compound	symmetry	functional	result
tetragonal Hg2GeTe4	I-4	r2SCAN+rVV10	density ρ 7.17 g/cm^3; signed distance to the hull of all other phases (positive above) -17 meV/atom; atomization energy per atom 2.35 eV per atom
tetragonal BaAcTe2F3	P4mm	r2SCAN+rVV10	magnetic moment 0.00 μB per atom
triclinic PdSCl2	P-1	r2SCAN+rVV10	largest principal effective mass of holes 15.69 m_0; splitting between the top two valence bands at the VBM 0.33 eV; minimum CB to CB+1 separation ΔE_min around the CBM 0.01 eV; minimum splitting between the top two valence bands near the VBM 0.06 eV; larger of the average electron and hole effective masses 3.43 m_0
LaAlGe	I41md	r2SCAN	ΔHf -0.81 eV per atom
tetragonal TiTcAl6	P4/mmm	r2SCAN	density ρ 4.27 g/cm^3; signed distance to the hull of all other phases (positive above) 17 meV/atom; atomization energy per atom 4.51 eV per atom; density of states at the Fermi level 0.22 per eV per atom
orthorhombic ordered Cd0.5Zn0.5SiAs2	P222_1	HSE06	magnetic moment 0.00 μB per atom
trigonal Al2Ge2Te5	P-3m1	r2SCAN+rVV10	conduction-band effective mass 0.28 m_0
cubic Mg2PtCu	Fm-3m	PBEsol	density ρ 8.39 g/cm^3; density of states at the Fermi level 0.32 per eV per atom